compound	system	method	remark	result
Zn substituting for one Si atom in the top layer of Si/Ti-terminated TiSi(210)	b < c < a setting	rev-vdW-DF2	-	height of the zinc atom over the uppermost atoms of the pristine surface 0.10 Å; deviation of the zinc atom from the regular lattice position 0.11 Å; nearest-neighbor Zn–Si distance 2.44 Å; nearest-neighbor Zn–Ti distance 2.61 Å; q_Bader(Zn) -0.73 e; maximum host-atom displacement Δr_max 0.09 Å
one Zn atom filling a single Si vacancy 5.0 Å beneath the Ni/Si-terminated (010) facet of NiSi	shortest axis b, longest axis c	rev-vdW-DF2	-	height of the zinc atom over the uppermost atoms of the pristine surface -4.95 Å; deviation of the zinc atom from the regular lattice position 0.06 Å; nearest-neighbor Zn–Ni distance 2.39 Å; nearest-neighbor Zn–Si distance 2.66 Å; q_Bader(Zn) 0.27 e; maximum host-atom displacement Δr_max 0.15 Å
Zn in place of one Si atom 5.1 Å below the Si-terminated C49-TiSi2(021) surface	axes a < c < b	rev-vdW-DF2	the real surface would probably be partly covered by its own adatoms	height of the zinc atom over the uppermost atoms of the pristine surface -5.11 Å; deviation of the zinc atom from the regular lattice position 0.03 Å; nearest-neighbor Zn–Si distance 2.51 Å; nearest-neighbor Zn–Ti distance 2.71 Å; q_Bader(Zn) -0.19 e; maximum host-atom displacement Δr_max 0.09 Å
substitutional Zn on one Sc site 4.8 Å below the Sc-terminated ScSi(010) surface	cell axes ordered c < a < b	rev-vdW-DF2	-	height of the zinc atom over the uppermost atoms of the pristine surface -4.57 Å; deviation of the zinc atom from the regular lattice position 0.25 Å; nearest-neighbor Zn–Si distance 2.55 Å; q_Bader(Zn) 0.17 e; maximum host-atom displacement Δr_max 0.06 Å